DFT results

Crystal  Case  Functional  Remark  Result
amorphous InGaZnO4  O atom (neighbours Ga at 1.90 Å (which has 4 O), In at 2.12 Å (5 O), In at 2.30 Å (5 O), In at 2.59 Å (6 O); 3.93 Å from the defect) at an O vacancy (charge +2; the missing O was bonded to 1 In, 1 Ga and 1 Zn; nearest metals In at 2.2 Å, Ga at 2.4 Å, Zn at 2.7 Å, Zn at 2.8 Å and In at 3.2 Å)  r²SCAN ΔSCF  not checked against measurements; a learned potential made the glass; without the cell's charged background, about 0.2 eV higher per unit of positive charge  oxygen 1s core-level binding energy minus its mean value in the film without defects 0.44 eV
dehydrated a-SiO2 surface carrying free OH groups (1.4 per nm²) alongside strained, exposed Si atoms  O atom (in C7H5CoO2; bonded to C) of reacted CoCp(CO)2 (inserted into a surface Si-O bond), surface coverage 0.69 nm⁻²  r²SCAN ΔSCF on r²SCAN+rVV10 geometries  not checked against measurements; one small patch, and a learned potential made the glass; the surface is metastable, as it has a lower form; other products may be lower  core-level O 1s binding-energy shift (relative to O bonded to C in gaseous CoCp(CO)2) -1.80 eV; initial-state part of the O 1s shift (relative to O bonded to C in gaseous CoCp(CO)2) -1.04 eV; final-state (screening) part of the O 1s shift (relative to O bonded to C in gaseous CoCp(CO)2) -0.76 eV
amorphous HfO2 with 6.7 OH per nm²  O atom (in ClMoO2; bonded to Mo, and to Hf of the surface) of the adsorbed product of the step O-H* + MoO2Cl2 → O-MoO2Cl* + HCl, coverage 0.84 per nm²  HSE06 ΔSCF on r²SCAN+rVV10 geometries  not checked against measurements; one small patch, and a learned potential made the glass; the product may have lower forms  O 1s core-level shift with respect to Mo-bound O in gaseous MoO2Cl2 -3.42 eV
HfO2 (monoclinic, (001) orientation) on SiO2 (amorphous)  O atom (bonded to 1 Si at 1.63 Å and 1 Hf at 1.99 Å with an angle of 103°; 2.2 Å from the defect's centre; 0.5 Å into the amorphous SiO2 from the interface) at interstitial H (charge -1; 1.3 Å into the amorphous SiO2 from the interface) in a stack  PBEsol ΔSCF on HSE06 geometries  atoms' shifts narrowly missed their lab check; one small model of the interface; includes this model's interface dipole; not converged with the cell's size  O 1s core-level shift relative to the mean binding energy inside the defect-free monoclinic HfO2 -0.97 eV; O 1s ΔBE, initial-state part (ref. mean line inside defect-free m-HfO2) -1.61 eV
amorphous phase of In-Ga-Zn-O with 2:2:1 cation stoichiometry  O atom (of a hydroxyl; neighbours Zn at 2.02 Å (which has 4 O), Ga at 2.03 Å (5 O), In at 2.30 Å (6 O); H at 0.971 Å; 0.97 Å from the defect) at interstitial H (charge +1; as a hydroxyl; nearest metals Ga at 2.4 Å, In at 2.5 Å, Ga at 2.5 Å, Zn at 2.6 Å and Ga at 2.9 Å)  LAK ΔSCF on r²SCAN geometries  a learned potential made the glass; without the cell's charged background, about 0.2 eV higher per unit of positive charge  oxygen 1s core-level binding energy minus its mean value in the film without defects 1.96 eV
Al2O3 (amorphous, 7.2 surface OH per nm²)  O atom (bonded to C, and to Al of the surface) of intact adsorbed CoCp(CO)2, surface coverage 0.90 nm⁻²  HSE06 ΔSCF on r²SCAN+rVV10 geometries  not checked against measurements; one small patch, and a learned potential made the glass; the surface is metastable, as it has a lower form  core-level O 1s binding-energy shift (relative to O bonded to C in gaseous CoCp(CO)2) 0.15 eV